Relaxed structures from a DFT study of interstitial H near the interface of Si3N4 on GaN(1-100)

They can include metastable forms and reference structures, such as a clean host or a free molecule. Learned potentials proposed many of the starting structures, and made any amorphous part.

A periodic cell (Ga80H19N150Si50, charge -1), relaxed in r2SCAN:
299
Lattice="12.7344 0 0 0 10.3688 0 -0.7444 -0.0573 24.4299" pbc="T T T"
H 7.729 9.876 0.008
Ga 4.671 2.385 0.444
Ga 7.785 2.55 0.452
N 4.543 4.434 0.527
Ga 10.922 2.365 0.574
N 1.425 9.573 0.64
Ga 1.459 2.483 0.674
N 1.286 4.521 0.686
N 7.678 4.568 0.706
N 10.816 4.373 0.796
N 10.829 9.627 0.777
Ga 1.257 7.651 0.901
Ga 4.539 7.715 0.922
N 4.725 9.654 0.852
Ga 7.711 7.673 0.961
Ga 10.828 7.673 0.969
N 7.761 9.612 0.993
Ga 12.529 10.285 1.54
N 3.096 1.899 1.619
N 9.307 1.909 1.593
N 12.55 1.871 1.592
N 6.241 1.958 1.581
Ga 2.938 5.102 1.569
Ga 3.025 10.309 1.642
Ga 6.091 5.095 1.682
Ga 12.437 5.09 1.695
Ga 6.211 0.022 1.788
Ga 9.266 5.098 1.751
N 6.088 7.031 1.837
N 2.9 7.053 1.756
Ga 9.343 10.342 1.762
N 9.258 7.033 1.912
N 12.416 7.047 1.868
Ga 3.023 2.537 3.45
Ga 6.178 2.546 3.45
Ga 12.523 2.509 3.447
N 2.966 4.49 3.444
Ga 9.329 2.529 3.46
N 6.123 4.485 3.514
N 12.492 4.461 3.528
N 2.977 9.673 3.483
N 12.528 9.684 3.451
N 9.299 4.468 3.569
Ga 2.932 7.71 3.564
Ga 6.122 7.728 3.614
Ga 12.477 7.729 3.628
N 6.162 9.69 3.59
N 9.345 9.685 3.587
Ga 9.3 7.727 3.665
N 1.404 1.909 4.384
N 4.592 1.912 4.418
N 7.749 1.913 4.428
N 10.934 1.902 4.406
Ga 1.37 5.12 4.404
Ga 4.532 5.137 4.425
Ga 1.378 10.326 4.386
Ga 4.55 10.331 4.44
Ga 10.96 10.323 4.431
Ga 7.71 5.136 4.464
Ga 10.908 5.12 4.462
N 1.354 7.076 4.492
N 4.518 7.089 4.497
N 7.696 7.084 4.542
N 10.898 7.074 4.545
Ga 7.754 10.335 4.478
Ga 1.392 2.55 6.235
N 1.382 9.691 6.238
Ga 10.938 2.543 6.258
Ga 4.579 2.563 6.257
Ga 7.751 2.558 6.27
N 1.386 4.502 6.26
N 4.556 4.513 6.273
N 7.725 4.504 6.299
N 10.916 4.492 6.304
Ga 1.368 7.733 6.304
Ga 4.542 7.744 6.314
Ga 7.718 7.741 6.346
Ga 10.909 7.729 6.347
N 4.549 9.699 6.273
N 7.752 9.693 6.296
N 10.955 9.686 6.276
Ga 6.151 -0.018 7.165
N -0.192 1.913 7.189
N 2.982 1.93 7.184
N 6.161 1.936 7.211
N 9.348 1.917 7.197
Ga -0.209 5.131 7.192
Ga 9.316 5.137 7.224
Ga 2.97 5.152 7.2
Ga 6.141 5.157 7.219
N -0.22 7.086 7.223
N 2.955 7.104 7.225
N 9.306 7.089 7.249
Ga -0.189 10.328 7.187
Ga 2.956 10.344 7.175
Ga 9.356 10.333 7.172
N 6.124 7.109 7.25
Ga -0.181 2.542 9.041
Ga 2.996 2.59 9.022
Ga 9.356 2.558 9.045
N -0.198 4.492 9.032
N 2.996 4.538 9.05
Ga -0.234 7.731 9.041
Ga 2.962 7.763 9.042
N -0.172 9.686 9.026
N 2.971 9.717 9.01
N 6.162 9.728 8.976
N 9.352 9.684 8.985
Ga 6.178 2.598 9.057
N 6.158 4.541 9.058
N 9.305 4.505 9.066
Ga 9.291 7.731 9.074
Ga 6.139 7.775 9.074
Ga 4.579 0.041 9.865
Ga 7.765 -0.009 9.871
Ga 10.924 5.105 9.945
N 1.362 7.103 9.942
N 10.898 7.057 9.932
Ga 10.944 10.301 9.903
N 1.432 1.92 9.978
N 10.96 1.886 9.962
N 4.572 1.999 9.991
N 7.773 1.954 9.994
Ga 1.39 5.144 9.956
Ga 4.59 5.189 10.004
Ga 7.721 5.165 10.041
N 4.541 7.139 9.982
N 7.701 7.115 10.038
Ga 1.408 10.336 9.984
N 7.771 9.701 11.638
N 4.634 9.792 11.636
Ga 10.838 7.665 11.75
Ga 1.31 7.757 11.742
N 10.958 9.605 11.682
Ga 1.484 2.546 11.815
Ga 10.995 2.48 11.815
Ga 4.6 2.694 11.84
N 10.924 4.422 11.751
N 1.424 4.491 11.781
Ga 4.502 7.838 11.782
N 1.446 9.715 11.845
Ga 7.822 2.614 11.855
N 4.635 4.641 11.867
N 7.679 4.565 11.902
Ga 7.662 7.778 11.895
Ga 6.241 0.065 12.546
N 6.197 1.988 12.638
N -0.293 6.995 12.614
Ga 9.373 10.169 12.618
N -0.074 1.88 12.729
Ga -0.214 4.992 12.713
Ga 2.967 5.197 12.746
N 2.865 7.128 12.705
Ga -0.214 10.274 12.739
Ga 3.157 -0.015 12.75
N 9.405 1.76 12.778
Ga 9.353 4.984 12.784
N 9.283 6.966 12.763
N 3.084 1.952 12.92
N 6.014 7.39 12.935
Ga 6.141 5.323 13.043
H 6.179 2.173 13.644
N 3.853 9.195 14.137
H 11.954 9.916 14.116
Si 2.675 8.017 14.233
N 8.968 9.229 14.203
Si -0.29 7.482 14.274
Si -0.068 2.417 14.435
N 9.331 3.914 14.365
N -0.287 4.078 14.357
N 3.217 4.374 14.386
Si 9.286 7.574 14.444
Si 5.462 8.582 14.366
N 6.378 9.997 14.376
Si 9.606 2.222 14.499
Si 2.984 2.685 14.578
N 1.066 8.516 14.594
N 6.046 5.027 14.987
N 10.893 7.564 14.953
N 11.2 1.798 15.099
Si 7.887 10.07 15.19
N 1.485 2.153 15.277
N 0.304 6.346 15.368
H 11.204 0.867 15.501
Si 4.507 4.445 15.515
N 8.436 6.359 15.488
N 8.586 1.268 15.6
N 2.864 7.196 15.705
N 4.32 2.665 15.771
Si -0.348 4.898 15.843
N 5.573 7.597 15.758
Si 9.196 4.718 15.853
H 10.96 7.33 15.938
Si 6.776 6.34 16.045
Si 1.255 7.51 16.094
H 7.319 3.576 16.364
N 10.789 4.898 16.516
N 7.708 9.074 16.556
Si 4.191 7.136 16.698
H 6.727 8.865 16.715
N 8.221 3.61 16.841
N 2.251 0.112 16.88
Si 1.718 1.788 16.999
N 4.273 5.388 16.972
H 1.589 5.101 17.133
N 0.66 4.71 17.24
Si 8.62 1.932 17.265
Si 4.467 2.244 17.447
N 0.745 8.088 17.559
H 9.928 9.781 17.575
Si 1.025 9.785 17.849
N 0.301 2.163 17.884
N 6.612 6.27 17.902
N 12.043 10.045 17.946
N 4.797 0.596 18.014
Si 8.563 9.489 17.97
N 2.892 2.531 18.088
Si 10.878 5.352 18.148
N 3.839 8.109 18.092
Si 3.426 9.85 18.105
N 10.079 2.171 18.182
N 5.641 3.297 18.229
N 7.739 0.697 18.287
Si 5.37 5.099 18.252
N 10.905 7.055 18.331
Si 11.616 1.298 18.448
Si 12.04 8.286 18.495
Si 0.421 3.759 18.634
H 2.31 6.217 18.817
Si 6.222 0.277 19.02
N 9.366 5.124 19.021
N 8.48 8.08 18.968
N 11.613 4.187 19.215
N 2.068 9.866 19.243
Si 6.885 7.516 19.276
Si 9.998 3.483 19.442
Si 9.555 6.847 19.44
Si 3.388 7.001 19.411
N 6.058 9.006 19.398
N 4.721 5.833 19.704
H 11.899 1.557 19.817
Si 2.753 2.867 19.822
Si 5.798 2.76 19.901
N 1.595 4.17 19.864
H 7.518 4.332 19.894
N -0.206 8.383 20.106
H 5.353 8.932 20.127
N 6.015 1.161 20.504
N 4.303 3.234 20.487
Si 1.407 8.943 20.521
N 6.957 3.824 20.584
N 10.542 0.065 20.847
N 2.759 7.823 20.802
N 2.025 1.803 20.93
N 9.446 2.764 20.944
H 11.988 3.099 20.984
N 6.885 7.199 20.994
Si 4.745 4.771 21.106
N 9.995 6.875 21.066
H 2.551 0.973 21.154
H 10.693 6.145 21.244
H 6.994 6.234 21.269
Si 11.742 9.382 21.341
Si 1.715 4.941 21.437
Si 10.497 1.518 21.651
N 11.99 2.376 21.698
N 0.627 9.77 21.837
Si 8.022 3.186 21.865
N 3.314 5.168 21.876
Si 0.898 2.246 22.155
Si 5.88 0.98 22.294
N 1.119 6.344 22.341
Si 6.956 8.23 22.449
H 11.519 3.813 22.489
Si 2.574 7.423 22.491
Si 9.798 7.724 22.51
N 1.151 3.866 22.601
N 5.552 4.816 22.68
N 8.543 8.943 22.713
N 5.742 9.553 22.662
N 11.095 8.807 22.848
N 7.102 2.07 22.904
N 8.421 4.539 22.868
N 11.408 4.773 22.872
N 2.669 9.154 23.098
N 4.425 1.22 23.305
N 10.06 1.265 23.345
Si 0.291 5.136 23.404
Si 4.045 5.258 23.424
Si 9.874 9.931 23.427
Si 1.198 10.044 23.4
Si 6.973 5.29 23.521
Si 4.174 9.888 23.521
N 1.079 1.357 23.588
Si 9.918 5.051 23.62
N 6.849 6.987 23.648
N 3.696 6.887 23.674
N 9.784 6.688 23.831
H 0.011 6.742 24.1

A periodic cell (Ga80H19N150Si50, net moment 1 μB), relaxed in r2SCAN:
299
Lattice="12.7344 0 0 0 10.3688 0 -0.7444 -0.0573 24.4299" pbc="T T T"
Ga 4.678 2.428 0.434
Ga 10.93 2.444 0.522
Ga 7.778 2.599 0.451
N 4.545 4.479 0.53
Ga 1.451 2.526 0.649
N 1.413 9.598 0.594
N 1.276 4.571 0.708
N 7.685 4.614 0.706
N 10.833 9.693 0.684
N 10.814 4.462 0.757
N 4.726 9.691 0.833
Ga 1.259 7.683 0.904
Ga 4.54 7.749 0.904
Ga 10.824 7.73 0.932
Ga 7.701 7.719 0.953
N 7.761 9.657 0.971
N 9.33 1.953 1.541
Ga 12.533 10.334 1.507
N 3.085 1.93 1.581
N 12.531 1.919 1.55
N 6.242 1.994 1.57
Ga 2.94 5.135 1.575
Ga 3.02 10.337 1.616
Ga 9.346 0.016 1.73
Ga 6.091 5.13 1.683
Ga 9.266 5.141 1.746
Ga 12.427 5.145 1.701
N 2.902 7.086 1.739
Ga 6.207 0.057 1.781
N 6.088 7.068 1.823
N 9.268 7.081 1.873
N 12.4 7.103 1.852
Ga 12.512 2.542 3.429
Ga 3.014 2.561 3.431
Ga 6.172 2.575 3.445
Ga 9.331 2.56 3.44
N 2.961 4.514 3.438
N 12.518 9.722 3.413
N 6.118 4.514 3.507
N 12.481 4.493 3.517
N 2.969 9.702 3.456
N 9.347 9.718 3.547
N 9.296 4.499 3.552
Ga 2.929 7.738 3.555
Ga 6.117 7.755 3.607
Ga 9.301 7.756 3.643
Ga 12.469 7.765 3.619
N 6.158 9.717 3.575
N 1.393 1.935 4.359
N 4.582 1.934 4.4
N 7.751 1.936 4.403
N 10.928 1.929 4.387
Ga 1.363 5.143 4.4
Ga 4.525 5.158 4.425
Ga 1.37 10.351 4.369
Ga 4.543 10.352 4.429
Ga 10.955 10.35 4.416
Ga 7.753 -0.011 4.462
Ga 10.901 5.146 4.462
Ga 7.705 5.159 4.459
N 1.346 7.101 4.475
N 4.513 7.111 4.485
N 7.699 7.109 4.521
N 10.891 7.102 4.531
Ga 1.382 2.563 6.225
N 1.376 4.515 6.249
N 1.371 9.705 6.218
Ga 4.566 2.575 6.25
Ga 7.742 2.571 6.26
Ga 10.928 2.558 6.251
N 4.545 4.525 6.265
N 7.714 4.518 6.287
N 10.905 4.507 6.295
Ga 1.359 7.746 6.296
Ga 10.9 7.744 6.341
Ga 4.533 7.757 6.309
Ga 7.712 7.754 6.335
N 4.538 9.713 6.259
N 7.746 9.708 6.277
N 10.947 9.702 6.257
Ga 2.945 -0.017 7.168
Ga 6.142 -0.01 7.157
N -0.202 1.922 7.177
N 2.968 1.938 7.175
N 6.149 1.945 7.2
N 9.338 1.926 7.184
Ga -0.219 5.14 7.189
Ga 9.304 5.146 7.219
Ga 2.96 5.159 7.199
Ga 6.129 5.165 7.216
N 2.945 7.113 7.217
N 6.118 7.118 7.239
N 9.298 7.099 7.24
N 12.506 7.095 7.214
Ga -0.198 10.337 7.179
Ga 9.347 10.342 7.165
Ga -0.194 2.54 9.037
Ga 2.979 2.588 9.023
Ga 9.338 2.557 9.037
N -0.211 4.491 9.025
N 2.982 4.536 9.046
Ga -0.242 7.729 9.038
Ga 2.951 7.76 9.041
N -0.184 9.685 9.017
N 2.958 9.716 9.001
N 6.148 9.729 8.968
N 9.34 9.684 8.977
Ga 6.157 2.597 9.057
N 6.139 4.54 9.054
N 9.287 4.504 9.056
Ga 9.28 7.731 9.071
Ga 6.127 7.774 9.07
Ga 4.564 0.037 9.864
Ga 7.752 -0.014 9.867
Ga 10.907 5.101 9.934
N 1.352 7.097 9.944
N 10.888 7.053 9.93
Ga 10.932 10.293 9.9
N 1.416 1.913 9.98
N 7.755 1.949 9.987
N 10.943 1.879 9.95
N 4.55 1.996 10.001
Ga 1.377 5.138 9.955
Ga 4.573 5.18 10.011
Ga 7.703 5.161 10.035
N 4.531 7.132 9.981
N 7.689 7.111 10.033
Ga 1.396 10.327 9.983
N 7.758 9.688 11.636
N 4.616 9.783 11.636
N 10.897 4.406 11.736
N 10.948 9.592 11.684
Ga 1.459 2.53 11.822
Ga 10.964 2.465 11.801
Ga 7.793 2.605 11.847
N 1.408 4.474 11.779
Ga 10.833 7.65 11.753
Ga 1.305 7.74 11.75
Ga 4.493 7.826 11.785
N 1.435 9.697 11.846
Ga 4.564 2.678 11.865
N 4.607 4.624 11.879
N 7.654 4.556 11.897
Ga 7.648 7.765 11.893
Ga 6.225 0.053 12.541
N 6.171 1.975 12.642
N -0.299 6.964 12.621
Ga 9.359 10.152 12.616
N -0.106 1.857 12.721
Ga -0.239 4.968 12.688
N 2.862 7.108 12.714
Ga -0.228 10.25 12.736
Ga 3.14 -0.029 12.759
N 9.377 1.744 12.77
Ga 9.331 4.971 12.772
Ga 2.944 5.175 12.763
N 9.272 6.953 12.762
N 6.003 7.376 12.943
N 3.03 1.934 12.973
Ga 6.119 5.308 13.047
H 6.164 2.154 13.649
N 3.847 9.186 14.143
H 12.001 9.906 14.138
Si 2.688 7.992 14.242
N 8.981 9.215 14.215
N -0.341 4.051 14.329
Si -0.285 7.406 14.291
Si -0.135 2.392 14.417
N 9.296 3.899 14.353
N 3.169 4.362 14.419
Si 9.287 7.554 14.441
Si 5.454 8.572 14.377
N 6.378 9.982 14.368
Si 9.57 2.207 14.488
Si 2.917 2.675 14.64
N 1.067 8.439 14.607
N 6.017 5.009 14.996
N 10.895 7.504 14.955
N 11.155 1.784 15.104
Si 7.882 10.059 15.184
N 1.368 2.207 15.364
N 0.317 6.262 15.399
H 11.159 0.865 15.53
Si 4.474 4.43 15.539
N 8.425 6.341 15.491
N 8.577 1.256 15.608
N 2.901 7.192 15.728
N 4.254 2.654 15.812
Si 9.178 4.701 15.838
Si -0.359 4.815 15.84
N 5.574 7.596 15.78
H 10.947 7.306 15.949
Si 6.76 6.321 16.04
Si 1.285 7.428 16.083
H 7.327 3.531 16.424
N 10.78 4.851 16.501
N 7.688 9.066 16.547
N 1.992 0.308 16.717
H 6.707 8.85 16.699
Si 4.208 7.14 16.752
N 8.248 3.587 16.862
N 4.271 5.38 16.997
H 1.582 4.881 17.127
Si 1.513 1.9 17.163
N 0.658 4.469 17.226
Si 8.667 1.919 17.276
Si 4.396 2.19 17.474
N 0.766 8.043 17.518
H 9.924 9.774 17.515
Si 1.02 9.744 17.715
N 6.615 6.254 17.908
Si 8.563 9.481 17.931
N 12.022 9.977 17.918
N 4.811 0.594 18.06
N 2.827 2.514 18.15
Si 10.845 5.362 18.103
N 5.612 3.271 18.225
N 3.904 8.016 18.211
N 7.798 0.702 18.274
N 0.18 2.067 18.314
N 10.105 2.162 18.268
Si 5.375 5.07 18.26
N 10.911 7.048 18.268
Si 12.06 8.253 18.427
Si 11.482 1.069 18.705
Si 0.341 3.749 18.765
H 2.321 6.122 18.83
Si 3.752 9.7 18.786
N 8.518 8.085 18.944
Si 6.293 0.32 19.004
N 9.313 5.157 18.955
N 2.035 9.865 19.094
Si 6.919 7.511 19.235
N 11.559 4.292 19.264
N 6.159 9.036 19.341
Si 9.951 3.554 19.409
Si 3.401 6.886 19.448
Si 9.57 6.851 19.389
N 4.744 5.76 19.738
Si 5.807 2.752 19.886
Si 2.748 2.867 19.871
N 1.562 4.167 19.936
H 7.464 4.414 19.926
N -0.19 8.376 20.041
H 5.605 8.985 20.19
H 4.107 9.839 20.209
N 11.007 0.456 20.351
Si 1.434 8.94 20.427
N 6.131 1.183 20.509
N 4.316 3.179 20.518
N 6.923 3.863 20.598
N 2.718 7.785 20.776
N 9.43 2.85 20.922
N 2.084 1.797 21.005
H 12.037 3.39 20.977
N 10.011 6.887 21.007
N 6.882 7.235 20.969
Si 4.778 4.713 21.134
Si 11.849 9.511 21.147
H 10.722 6.181 21.216
H 6.821 6.274 21.266
H 2.752 1.144 21.393
Si 10.591 1.715 21.539
N 12.072 2.535 21.517
Si 1.735 4.963 21.489
N 0.687 9.782 21.758
Si 8.009 3.245 21.876
N 3.34 5.137 21.887
Si 0.92 2.313 22.14
Si 5.903 1.015 22.285
N 1.146 6.372 22.379
Si 9.793 7.824 22.383
Si 6.941 8.266 22.426
H 11.534 3.888 22.49
Si 2.568 7.481 22.489
N 10.986 9.062 22.535
N 8.517 9.028 22.62
N 1.175 3.901 22.675
N 5.569 4.84 22.705
N 5.745 9.59 22.654
N 7.118 2.113 22.915
N 8.435 4.611 22.858
N 11.429 4.836 22.868
N 2.673 9.199 23.077
N 10.123 1.326 23.184
N 4.431 1.26 23.284
Si 1.188 10.075 23.349
Si 0.305 5.187 23.441
Si 4.055 5.298 23.427
Si 9.827 10.024 23.376
N 0.97 1.375 23.548
Si 6.983 5.336 23.527
Si 4.178 9.928 23.507
Si 9.934 5.159 23.585
N 3.718 6.935 23.643
N 6.881 7.035 23.635
N 9.885 6.824 23.734
H -0.023 6.795 24.096
H 6.959 9.86 24.415

A periodic cell (Ga80H19N150Si50, net moment 1 μB), relaxed in r2SCAN:
299
Lattice="12.7344 0 0 0 10.3688 0 -0.7444 -0.0573 24.4299" pbc="T T T"
Ga 4.685 2.418 0.447
Ga 10.945 2.439 0.534
Ga 7.792 2.587 0.456
N 4.558 4.463 0.517
N 1.418 9.59 0.586
Ga 1.466 2.513 0.687
N 10.833 4.454 0.744
N 1.297 4.555 0.683
N 7.696 4.603 0.694
N 10.843 9.683 0.68
N 4.739 9.69 0.828
Ga 1.275 7.676 0.917
Ga 4.559 7.747 0.936
Ga 10.836 7.718 0.934
Ga 7.717 7.712 0.966
N 7.774 9.648 0.971
N 9.343 1.943 1.531
Ga 12.538 10.321 1.525
N 3.1 1.917 1.588
N 12.544 1.906 1.55
N 6.253 1.98 1.555
Ga 2.955 5.123 1.582
Ga 3.034 10.328 1.637
Ga 9.358 0.006 1.739
Ga 6.108 5.121 1.691
Ga 9.282 5.13 1.747
Ga 12.447 5.132 1.701
N 2.915 7.077 1.739
Ga 6.223 0.044 1.792
N 6.107 7.058 1.831
N 12.418 7.092 1.845
N 9.285 7.069 1.872
Ga 3.025 2.548 3.448
Ga 9.342 2.546 3.447
Ga 12.524 2.529 3.442
Ga 6.182 2.559 3.45
N 2.972 4.501 3.434
N 12.529 9.705 3.414
N 6.131 4.497 3.504
N 9.308 4.485 3.545
N 12.494 4.48 3.51
N 2.98 9.684 3.461
N 9.359 9.704 3.547
Ga 2.939 7.723 3.569
Ga 6.131 7.741 3.622
Ga 9.314 7.743 3.649
Ga 12.48 7.75 3.624
N 6.168 9.703 3.577
N 1.404 1.919 4.363
N 4.595 1.919 4.401
N 7.761 1.922 4.402
N 10.938 1.915 4.388
Ga 1.374 5.128 4.407
Ga 4.537 5.143 4.43
Ga 1.379 10.336 4.378
Ga 4.554 10.338 4.439
Ga 10.965 10.336 4.423
Ga 7.718 5.143 4.464
Ga 10.913 5.131 4.464
N 1.356 7.085 4.476
N 4.525 7.095 4.487
N 7.714 7.093 4.523
N 10.904 7.085 4.529
Ga 7.765 10.344 4.468
Ga 1.39 2.548 6.234
N 1.379 9.689 6.222
Ga 10.938 2.543 6.258
Ga 4.575 2.56 6.258
Ga 7.751 2.556 6.265
N 1.384 4.5 6.253
N 4.554 4.51 6.267
N 7.725 4.503 6.29
N 10.914 4.492 6.294
Ga 1.366 7.731 6.301
Ga 4.542 7.742 6.315
Ga 7.723 7.739 6.34
Ga 10.909 7.729 6.343
N 4.547 9.697 6.264
N 7.754 9.693 6.28
N 10.955 9.686 6.26
N -0.194 1.907 7.184
N 2.978 1.923 7.181
N 6.159 1.93 7.205
N 9.347 1.912 7.19
Ga -0.212 5.125 7.192
Ga 2.967 5.144 7.201
Ga 9.315 5.132 7.222
Ga 6.139 5.15 7.218
N 2.953 7.098 7.218
N 6.128 7.103 7.24
N 9.309 7.084 7.243
N 12.513 7.08 7.216
Ga -0.191 10.323 7.183
Ga 2.953 10.338 7.172
Ga 6.15 10.346 7.161
Ga 9.356 10.328 7.169
Ga -0.188 2.526 9.042
Ga 9.347 2.544 9.043
Ga 2.985 2.575 9.027
N -0.207 4.477 9.031
Ga -0.24 7.717 9.037
Ga 2.954 7.748 9.039
N -0.179 9.672 9.023
N 2.962 9.703 9.008
N 6.153 9.716 8.973
N 9.347 9.671 8.982
Ga 6.165 2.584 9.059
N 2.987 4.524 9.05
N 6.146 4.527 9.059
N 9.295 4.492 9.063
Ga 9.288 7.718 9.072
Ga 6.134 7.762 9.068
Ga 4.568 0.027 9.864
Ga 7.758 -0.024 9.865
Ga 10.913 5.088 9.94
N 10.894 7.04 9.938
N 1.354 7.084 9.944
Ga 10.938 10.282 9.901
N 1.422 1.901 9.989
N 7.763 1.938 9.995
N 10.951 1.867 9.965
N 4.557 1.985 10.007
Ga 1.38 5.126 9.954
Ga 7.711 5.149 10.034
Ga 4.577 5.169 10.008
N 4.535 7.12 9.979
N 7.695 7.099 10.036
Ga 1.399 10.317 9.986
N 7.759 9.682 11.637
N 4.615 9.776 11.641
Ga 1.298 7.733 11.741
N 10.95 9.583 11.688
Ga 1.462 2.523 11.824
Ga 10.975 2.454 11.813
Ga 7.8 2.595 11.848
N 10.903 4.397 11.751
N 1.409 4.467 11.784
Ga 10.836 7.641 11.754
Ga 4.49 7.819 11.772
Ga 4.569 2.672 11.861
N 7.66 4.548 11.903
N 4.61 4.62 11.884
Ga 7.65 7.758 11.885
N 1.434 9.689 11.855
Ga 6.227 0.052 12.535
N 6.176 1.972 12.646
N -0.299 6.962 12.639
Ga 9.36 10.145 12.61
N -0.092 1.851 12.748
Ga -0.234 4.963 12.695
N 2.855 7.105 12.708
Ga -0.229 10.245 12.74
N 9.386 1.733 12.788
Ga 9.335 4.961 12.775
Ga 2.944 5.169 12.756
N 9.272 6.944 12.766
Ga 3.138 10.335 12.759
N 6 7.375 12.939
N 3.037 1.928 12.981
Ga 6.125 5.302 13.03
H 6.168 2.15 13.652
H 11.977 9.895 14.136
Si 2.671 7.99 14.224
N 3.84 9.178 14.155
N 8.972 9.211 14.211
N -0.302 4.046 14.345
Si -0.297 7.425 14.302
Si 5.455 8.563 14.349
Si -0.107 2.384 14.445
N 9.301 3.888 14.366
N 3.162 4.354 14.418
Si 9.283 7.552 14.435
N 6.37 9.98 14.369
Si 9.584 2.197 14.499
Si 2.917 2.664 14.634
N 1.058 8.456 14.627
N 6.024 5.005 14.993
N 10.883 7.519 14.967
N 11.169 1.786 15.13
Si 7.876 10.05 15.177
N 1.403 2.146 15.393
N 0.281 6.295 15.439
H 11.172 0.849 15.518
Si 4.478 4.433 15.515
N 8.43 6.333 15.496
N 8.58 1.241 15.624
N 2.879 7.149 15.688
N 4.28 2.657 15.797
Si 9.18 4.691 15.844
Si -0.359 4.823 15.839
N 5.579 7.586 15.756
Si 6.768 6.316 16.023
H 10.933 7.293 15.953
Si 1.279 7.448 16.093
H 7.331 3.523 16.432
N 10.779 4.847 16.509
N 7.688 9.06 16.546
Si 4.198 7.123 16.681
H 6.714 8.806 16.681
N 2.232 0.119 16.912
N 8.247 3.574 16.88
N 4.266 5.378 16.985
Si 1.613 1.766 17.121
H 1.594 4.849 17.092
N 0.655 4.484 17.219
Si 8.649 1.897 17.283
Si 4.444 2.237 17.448
N 0.816 8.026 17.583
H 9.909 9.784 17.567
Si 1.037 9.727 17.849
N 6.618 6.268 17.898
Si 8.537 9.478 17.94
N 12.048 9.95 17.934
N 4.787 0.6 18.019
N 2.859 2.524 18.127
Si 10.856 5.35 18.11
N 3.836 8.108 18.077
Si 3.439 9.845 18.098
N 5.616 3.293 18.24
Si 5.382 5.1 18.239
N 7.746 0.68 18.307
N 0.253 1.995 18.301
N 10.105 2.127 18.267
N 10.902 7.043 18.285
Si 12.084 8.209 18.456
Si 11.487 1.046 18.695
Si 0.361 3.71 18.713
H 2.333 6.199 18.825
Si 6.217 0.278 19.019
N 9.332 5.14 18.969
N 8.47 8.091 18.96
N 11.579 4.238 19.238
Si 6.871 7.517 19.269
N 2.079 9.876 19.266
Si 9.962 3.529 19.402
Si 9.541 6.85 19.382
Si 3.419 6.992 19.393
N 6.045 9.01 19.404
N 4.751 5.845 19.696
Si 2.808 2.989 19.787
Si 5.8 2.777 19.902
N 1.579 4.192 19.901
H 7.509 4.358 19.883
N -0.158 8.344 20.074
H 5.347 8.937 20.141
N 11.021 0.431 20.338
H 1.887 0.939 20.473
N 6.002 1.18 20.494
N 4.313 3.281 20.519
Si 1.466 8.883 20.512
N 6.96 3.846 20.579
N 2.81 7.808 20.797
N 9.457 2.835 20.923
N 2.188 1.78 20.994
H 12.067 3.37 20.956
N 9.982 6.887 21
N 6.881 7.217 20.993
Si 4.795 4.828 21.119
H 10.683 6.169 21.206
Si 11.858 9.494 21.154
H 7.092 6.27 21.275
Si 10.606 1.688 21.53
N -0.617 2.489 21.457
Si 1.751 5.007 21.459
H 2.989 1.494 21.585
N 0.693 9.818 21.764
Si 8.026 3.235 21.875
N 3.352 5.221 21.877
Si 0.902 2.333 22.184
Si 5.889 1.005 22.282
N 1.155 6.395 22.354
Si 9.791 7.819 22.386
Si 6.944 8.262 22.437
H 11.543 3.886 22.473
Si 2.63 7.445 22.502
N 10.995 9.045 22.533
N 1.217 3.914 22.628
N 8.524 9.028 22.625
N 5.583 4.852 22.684
N 5.741 9.586 22.652
N 8.449 4.607 22.844
N 11.45 4.831 22.84
N 7.115 2.1 22.889
N 2.677 9.18 23.074
N 4.385 1.259 23.232
N 10.153 1.312 23.169
Si 0.322 5.201 23.436
Si 4.078 5.293 23.439
Si 9.842 10.015 23.382
Si 1.201 10.063 23.37
Si 6.997 5.334 23.528
Si 4.177 9.916 23.509
N 1.016 1.382 23.553
Si 9.952 5.149 23.58
N 6.903 7.031 23.642
N 9.907 6.812 23.727
N 3.756 6.931 23.673
H -0.009 6.745 24.11
H 6.98 9.857 24.418
